DFT results

- K2MgCrF6 in I4/mmm: HSE06 largest spin moment on one atom 3.729 μB
- Cu2WP2Cl2, Nb atom occupying a W lattice site (Nb_W) in a sheet, 1-in-4 replacement: PBE (remark: doubtful) ionization potential 4.5 eV
- Sn3SeTe2 in P-3m1, (10-10) slab, 7.6 Å slab: LDA calculated band gap 0.4 eV
- CrNiSe2 in P-3m1, N substituting for Se, 1 in 18: HSE06 net spin moment of the cell 17 μB, largest spin moment on one atom 3.114 μB
- WTiCAl in R3m, neutral C-site vacancy (V_C), 28-atom host supercell: r²SCAN+SOC density of states within about 0.4 eV of the Fermi level 0.596 states/eV per atom
- Hf2TiCN2 in P-3m1, neutral N-site vacancy (V_N), 24-atom host supercell: PBE density of states within about 0.4 eV of the Fermi level 0.345 states/eV per atom
- Fe2Pt2NiPd in P1: PBE energy of formation -0.1 eV per atom
- Zr2NbC3 in Immm: LAK (remark: doubtful: it includes the strain energy of another functional's geometry) energy of formation -0.8 eV per atom
- Nb2WMoS8 in P3m1: TPSS (remark: doubtful) density of states within about 0.4 eV of the Fermi level 0.344 states/eV per atom
- RhPd2 in C2/m: MACE-MPA-0 (machine-learned potential) volume 15 Å³ per atom
- SrSnP in P4/nmm, neutral Sr vacancy, 24-atom cell: PBE (remark: doubtful: the average over energy may be far from the value at the Fermi level itself, and can even change the other way) density of states within about 0.4 eV of the Fermi level 0.308 states/eV per atom
- H2CdO2 in P-3m1, sheet, 2 layers: rev-vdW-DF2 height between the outermost atoms 8.814 Å, mean spacing of the layers 4.644 Å